DFT results

## hexagonal BaMgAg [P-62m]
r²SCAN results
average QTAIM atomic volume of Ba: 30.9 Å3
average QTAIM atomic volume of Mg: 18.8 Å3
average QTAIM atomic volume of Ag: 43.9 Å3

## tetragonal BaNiPdSn2 [I-4m2]
r²SCAN results
Drude plasma energy ħΩ_p: 4.40 eV
Fermi velocity vF (rms): 5.10 ×10⁵ m/s
electrical resistivity times electron MFP: 14.0 ×10⁻¹⁶ Ω m²
minimum plasma energy ħω_p: 3.98 eV
highest plasma frequency ωp in any direction: 4.60 eV
figure of merit ρλ along the optimal transport axis: 11.9 ×10⁻¹⁶ Ω m²

## Pd14AgZn [Amm2]
r²SCAN results
Drude plasma energy ħΩ_p: 4.58 eV
Fermi velocity vF (rms): 3.45 ×10⁵ m/s
electrical resistivity times electron MFP: 9.85 ×10⁻¹⁶ Ω m²
minimum plasma energy ħω_p: 3.69 eV
highest plasma frequency ωp in any direction: 5.12 eV
figure of merit ρλ along the optimal transport axis: 8.08 ×10⁻¹⁶ Ω m²

## rhombohedral La2Rh3Ir [R-3m]
r²SCAN results
absorptive part ε2 of the interband dielectric function averaged from 800 to 2500 nm: 56